Calculated properties

SnCd₁₅Ge₁₆N₃₂ [P1] / r2SCANh / computed energy gap 0.87 eV
Cs3BiO3 [P213], (221) surface / DFT (r2SCAN) (remark: perhaps lowered by a distortion) / specific surface energy 0.26 J m⁻²
ZrHf₂InS₆ [P3̄1m], (0001) facet / r2SCAN+rVV10 / electron work function 4.10 eV
Y₆Nd₆B₅I₄₉ [C2] / DFT (r2SCAN) (remark: 4f moments left out) / magnetic moment 0.00 Bohr magnetons per atom
IrHf₂ScGeSi [Cmcm] / DFT (r2SCAN) / ΔEf -0.91 eV atom⁻¹
GaPtSrBaO₂ [P4/nmm] / DFT (r2SCAN) / volume 19.1 Å³ per atom
Hf2Al3C4 [P63/mmc] / DFT (r2SCAN) / shear modulus of elasticity 169 GPa / elastic modulus (E) 398 GPa
Sc2Co3Ge [P63/mmc], interstitial H / DFT (r2SCAN) / Eb of one added H atom 0.21 eV / effective volume of one added hydrogen atom 3.3 Å³ / change in total magnetic moment of the cell on adding one H atom 0.50 μ_B / net magnetic moment reduction caused by one added H atom -0.50 μ_B
PbPd₂Sm [Pmma] / DFT (r2SCAN) / density 10.71 g cm⁻³ / formation energy with respect to competing phases 19 meV atom⁻¹ / DOS at the Fermi level 0.41 per eV per atom
Mg2ZnBeTe4 [I-4] / hybrid DFT (HSE06) / computed smallest direct band-gap energy Eg,dir 3.11 eV
Ga₂Hg₆Se₉ [P4̄n2] / the study of doping limits (r2SCAN, against HSE06's band edges) / lowest Fermi level attainable by p-type doping, referenced to the VBM 0.60 eV / n-type doping limit below the conduction band minimum -0.47 eV
IrTe [P3̄m1] / r2SCAN+D4 / magnetic moment 0.00 Bohr magnetons per atom
LaAl3C3 [P63/mmc], (0001) surface / r2SCAN+rVV10 / electron work function 2.08 eV
Ta3Nb2O11ClF [Pmmn] / r2SCAN+D4 / density 6.14 g cm⁻³ / formation energy with respect to competing phases 69 meV atom⁻¹ / DOS at the Fermi level 0.20 per eV per atom
Mg5Ni2O8 [Immm], element: O / r2SCAN+U / energy to create one oxygen vacancy on a crystal facet 2.43 eV
Fe₂Se₃O₁₂ [R3̄] / r2SCAN+U / maximum local magnetic moment 4.05 μ_B / μ_0M_s 0.00 T / ferromagnetic stabilization energy relative to the lowest competing magnetic order -19 meV per magnetic atom
Sc₃SbTe₃ [I4₁32] / r2SCAN+rVV10 / bulk modulus 49 GPa
X2-Sc2SiO5 [C2/c], neutral Sc vacancy / DFT (r2SCAN) / vacancy-induced change in total magnetic moment 1 μ_B
Ir₂BaGe₂ [I4/mmm] / r2SCAN+rVV10 / density 10.60 g cm⁻³ / formation energy with respect to competing phases -88 meV atom⁻¹ / cohesive energy Ec 5.80 eV atom⁻¹ / DOS at the Fermi level 0.20 per eV per atom
Mg₃₀CuSrO₃₂ [P4/mmm] / r2SCAN+U / maximum local magnetic moment 0.70 μ_B / μ_0M_s 0.00 T / ferromagnetic stabilization energy relative to the lowest competing magnetic order -3 meV per magnetic atom
ScRh2Ga [Fm-3m], (210) surface / DFT (r2SCAN) / specific surface energy 2.03 J m⁻²
Ru4SnGe2Si [P1], (010) surface / DFT (r2SCAN) / specific surface energy 1.69 J m⁻²
ReMn₃₁N₃₂ [Pm3̄m], (0 0 1) facet, slab: large / DFT (r2SCAN) / hydrogen adsorption energy calculated with the r²SCAN functional -0.34 eV / sulfur adsorption energy calculated with the r²SCAN functional 0.34 eV / r²SCAN adsorption energy difference ΔE_H* − ΔE_S* -0.69 eV
HgGeSiO₅ [C2/c] / DD-RSH-CAM with spin-orbit coupling / computed excess of the smallest direct bandgap over the fundamental bandgap at the DD-RSH-CAM level 0.20 eV
LuLiO₂ [R3̄m], (101̄4) facet / DFT (r2SCAN) / specific surface energy 0.91 J m⁻²
MnTa2O6 [P42/mnm] / hybrid DFT (HSE06) / magnetic moment 0.00 Bohr magnetons per atom
Ir₄Sr₅As₄Br₂F₄ [I4mm] / r2SCAN+rVV10 / density 7.79 g cm⁻³ / formation energy with respect to competing phases 84 meV atom⁻¹ / cohesive energy Ec 5.15 eV atom⁻¹ / DOS at the Fermi level 0.20 per eV per atom
Zn₃Cu₃Mg [I4̄3m] / DFT (r2SCAN) / volume 14.0 Å³ per atom
Mn2Cr5SbO12 [P-1], (10-2) surface / DFT (r2SCAN) (remark: on (10−2), next to Mn and O) / dissociative adsorption barrier of gas-phase H₂ (r2SCAN) 0.58 eV / r²SCAN co-adsorption energy of adjacent H₂ fragments 0.22 eV
GaSeI [I41/a], Zn on Ga's site / the study of a defect (r2SCAN+rVV10, against HSE06's band edges, with one trapped carrier's self-interaction removed) / E_f(defect) at EF = (EV + EC)/2 for the most favorable chemical potentials 0.47 eV
NbTa₃Si₂ [Fmm2] / DFT (r2SCAN) / bulk modulus 222 GPa
GaOF [Pnma] / hybrid DFT (HSE06) / computed energy gap 4.72 eV